Computed values

## GaN, uniaxial [1-100] strain of +2.4%
GLLB-SC results
calculated band gap: 3.0 eV
observed: unstrained GaN (wurtzite, P63mc): band gap 3.45 eV (298 K)

## BaZnO2 (space group Cmcm), -1.5% biaxial strain in the (001) plane, other dimensions held
hybrid DFT (HSE06) results
calculated band gap: 4.1 eV